Computed values

* MnNi3 in I4/mmm, (100) surface, 5.2 Å film: PBEsol (remark: not the ground state; doubtful) magnetic moment 1.38 μ_B/atom
* Ni3Rh3CoPt in Pmm2: PBEsol magnetic moment 0.58 μ_B/atom
* GdScCu8Ga2 in P-4m2: PBEsol magnetic moment 0.59 μ_B/atom
* NiCo5Mn6 in Immm, (001) face, d_slab = 6.0 Å: HISS magnetic moment 2.80 μ_B/atom
* GaFe5 in Cmmm, (100) face, d_slab = 3.9 Å: PBEsol magnetic moment 1.99 μ_B/atom
* Co3V in P63/mmc, (0001) face, d_slab = 6.0 Å: PBEsol (remark: doubtful) magnetic moment 0.59 μ_B/atom
* Zn2Ni6Pt in C2/m, (100) face, d_slab = 11.3 Å: r²SCAN magnetic moment 0.41 μ_B/atom
* NbFe2Te3 in P21/m, sheet, 2 layers: HSE06 magnetic moment 0.80 μ_B/atom